DFT results

Q: What does MACE-MPA-0 (machine-learned potential) give for NbVZrN₃ (space group No. 156) (remark: without LO-TO splitting)?
A: The highest phonon wavenumber at q = 0 (without LO–TO splitting) is 493 cm⁻¹.

Q: What does r²SCAN+D3(BJ) give for TlCa₂IO₆ (space group No. 146) (remark: without LO-TO splitting)?
A: The highest phonon wavenumber at q = 0 (without LO–TO splitting) is 695 cm⁻¹.

Q: What does SCAN+rVV10 give for MgCsRbBrCl₃ (space group No. 107) (biaxially strained by +3% in the (001) plane, cell otherwise fixed)?
A: The theoretical lowest direct bandgap is 5.193 eV.

Task: estimate the HSE06+D3 result for AlNaP₂Se₃S₃ (space group No. 1) (remark: without LO-TO splitting).
Answer: highest phonon wavenumber at q = 0 (without LO–TO splitting) 564 cm⁻¹